Computed values

Calculations on a (112̄0)-oriented surface of Ga₃Al₂Sb₅ (gallium aluminum antimonide) in #160 (6.6 Å film) with r²SCAN (remark: doubtful: it includes the strain energy of another functional's geometry) yield a surface energy of 0.6 J/m2.

With PET-OMAD-S (machine-learned potential), we obtain for a (112̄0)-oriented surface of BaMg₂P₂ (barium magnesium phosphide) in #164 (6.6 Å film) a surface energy of 0.8 J/m2.

With SevenNet-0 (machine-learned potential), we obtain for the (010) surface of TiTaSi4 in Amm2 (7.1 Å film) a surface energy of 1.6 J/m2.

With rVV10, we obtain for a (100)-oriented surface of ScNbSi₂ (scandium niobium silicide) in #31 (5.5 Å film) (remark: doubtful: it includes the strain energy of another functional's geometry) a surface energy of 1.8 J/m2.

Calculations on a (110)-oriented surface of zincblende TiC in #216 (6.7 Å film) with PBE (remark: doubtful: it includes the strain energy of another functional's geometry) yield a surface energy of 1.9 J/m2. Measurements on TiC (Fm-3m) find a mean surface energy of 1.19 J/m² (face).

With MACE-MPA-0 (machine-learned potential), we obtain for a (112̄0)-oriented surface of TiBi₂AlO₆ (titanium bismuth aluminum oxide) in #148 (11.1 Å film) a surface energy of 0.4 J/m2.

With WC, we obtain for a (001)-oriented surface of beta-BeO (8.1 Å film) (remark: doubtful: it includes the strain energy of another functional's geometry) a surface energy of 2.3 J/m2.

Calculations on a (001)-oriented surface of orthorhombic-I HfO₂ in #61 (5.0 Å film) with PBEsol yield a surface energy of 1.7 J/m2.

With PBEsol, we obtain for a (010)-oriented surface of HfTa₂Nb₂C₅ (hafnium tantalum niobium carbide) in #8 (6.7 Å film) a surface energy of 1.8 J/m2.

With PBE+rVV10L, we obtain for a (110)-oriented surface of CoSbO₄ in #74 (4.2 Å film) (remark: doubtful: it includes the strain energy of another functional's geometry) a surface energy of 1.1 J/m2.

With PBEsol, we obtain for the (101) surface of L10 NiFe in P4/mmm (12.1 Å film) a surface energy of 2.5 J/m2.

With MACE-MPA-0 (machine-learned potential), we obtain for a (112̄0)-oriented surface of intermetallic InGaBi₂ in #156 (6.9 Å film) a surface energy of 0.2 J/m2.

With SevenNet-l3i5 (machine-learned potential), we obtain for a (100)-oriented surface of Mg₃Zn₂O₅ (magnesium zinc oxide) in #12 (13.0 Å film) a surface energy of 2.2 J/m2.

With r²SCAN, we obtain for a (001)-oriented surface of rocksalt HfN in #225 (11.2 Å film) (remark: doubtful: it includes the strain energy of another functional's geometry) a surface energy of 1.7 J/m2.

With PET-OMat-S (machine-learned potential), we obtain for a (112̄0)-oriented surface of Cd₂MgSeTe₂ in #156 (4.5 Å film) a surface energy of 0.2 J/m2.

With LDA+U, we obtain for a (010)-oriented surface of TaVO₅ (tantalum vanadium oxide) in #11 (3.7 Å film) (remark: doubtful: it includes the strain energy of another functional's geometry) a surface energy of 0.8 J/m2.

With MACE-MPA-0 (machine-learned potential), we obtain for a (001)-oriented surface of YSc₂N₃ (yttrium scandium nitride) in #63 (4.7 Å film) a surface energy of 0.9 J/m2.

Calculations on a (112̄0)-oriented surface of RuPdSi₄ (ruthenium palladium silicide) in #166 (4.0 Å film) with PBEsol yield a surface energy of 1.3 J/m2.

Calculations on a (001)-oriented surface of pyrite-type RuS₂ in #205 (5.6 Å film) with r²SCAN yield a surface energy of 1.2 J/m2.

With MACE-MPA-0 (machine-learned potential), we obtain for a (100)-oriented surface of β-Ga₂O₃ in #12 (17.9 Å film) a surface energy of 0.4 J/m2.

With r²SCAN, we obtain for a (110)-oriented surface of zincblende HgSe in #216 (8.7 Å film) a surface energy of 0.2 J/m2.

With PBE, we obtain for a (100)-oriented surface of intermetallic Ni₃Pd in #59 (4.2 Å film) a surface energy of 1.6 J/m2.

Calculations on a (010)-oriented surface of FeAs₂ (iron arsenide) in #58 (15.0 Å film) with PBEsol (remark: doubtful: it includes the strain energy of another functional's geometry) yield a surface energy of 1.6 J/m2.

With PBEsol+D3(BJ), we obtain for the (010) surface of In3GaN4 in Cm (3.5 Å film) (remark: doubtful: it includes the strain energy of another functional's geometry) a surface energy of 1.4 J/m2.